Computed values

We ran r2SCAN on Ni₂NdSb₂ in Pnma (spin-paired calculation) and found that its mass per unit volume is 8.49 g/cm^3 and its N(EF) is 0.36 per eV per atom.
When PdKGe in P4/nmm is calculated with r2SCAN+rVV10, the mass per unit volume is 4.87 g/cm^3, the ΔE vs. competing phases is 25 meV per atom, the cohesive energy (E_coh) is 3.50 eV atom⁻¹ and the N(EF) is 0.33 per eV per atom.
When ZnTh₂P₂O₂ in P4̄m2 is calculated with r2SCAN+rVV10, the mass per unit volume is 8.24 g/cm^3, the ΔE vs. competing phases is -13 meV per atom and the cohesive energy (E_coh) is 6.32 eV atom⁻¹.
We ran PBE on ZnBa in Pm3̄m and found that its mass per unit volume is 4.88 g/cm^3, its ΔE vs. competing phases is -2 meV per atom, its cohesive energy (E_coh) is 1.67 eV atom⁻¹ and its N(EF) is 0.74 per eV per atom.
When NaCl (Fm-3m) is measured, the density is 2.16 g/cm³ (halite, 298 K) and the cohesive energy is 153 kcal/mol. We ran r2SCAN on NaCl (common salt) and found that its mass per unit volume is 2.20 g/cm^3, its ΔE vs. competing phases is -504 meV per atom and its cohesive energy (E_coh) is 3.28 eV atom⁻¹.
We ran r2SCAN+rVV10 on CaMo2N3 in R3m and found that its mass per unit volume is 7.00 g/cm^3, its ΔE vs. competing phases is 104 meV per atom, its cohesive energy (E_coh) is 5.64 eV atom⁻¹ and its N(EF) is 0.18 per eV per atom.
We ran r2SCAN on AlPtU in P6̄2m and found that its mass per unit volume is 12.80 g/cm^3, its ΔE vs. competing phases is -87 meV per atom, its cohesive energy (E_coh) is 5.79 eV atom⁻¹ and its N(EF) is 0.57 per eV per atom.
When La₃BaSb₂ in P4/nmm is calculated with PBE, the mass per unit volume is 6.21 g/cm^3, the ΔE vs. competing phases is 23 meV per atom, the cohesive energy (E_coh) is 4.21 eV atom⁻¹ and the N(EF) is 1.25 per eV per atom.
We ran r2SCAN on Al₆AcBa in Amm2 and found that its mass per unit volume is 4.33 g/cm^3, its ΔE vs. competing phases is 16 meV per atom, its cohesive energy (E_coh) is 3.72 eV atom⁻¹ and its N(EF) is 0.48 per eV per atom.
When AlLaSi in P6̄m2 is calculated with r2SCAN, the mass per unit volume is 4.65 g/cm^3, the cohesive energy (E_coh) is 4.80 eV atom⁻¹ and the N(EF) is 0.228 per eV per atom.
We ran r2SCAN on Pt₂RuHo₃ in P4/mmm and found that its mass per unit volume is 13.63 g/cm^3, its ΔE vs. competing phases is 31 meV per atom and its N(EF) is 0.40 per eV per atom.
When Bi₅NbO₁₆As₂ in P2 is calculated with r2SCAN+rVV10, the mass per unit volume is 8.07 g/cm^3, the ΔE vs. competing phases is 26 meV per atom and the cohesive energy (E_coh) is 4.57 eV atom⁻¹.